Computed values

Within BEEF-vdW, Mn₅Ni (Amm2) (+2% uniaxial strain along [010]) is found to have a density of electronic states g(E) within roughly 0.2 eV on either side of the Fermi level of 1.357 states/eV per atom.

AuCd4 (I4/mmm) was studied in vdW-DF3-opt2, where its density of electronic states g(E) within roughly 0.2 eV on either side of the Fermi level equals 0.376 states/eV per atom.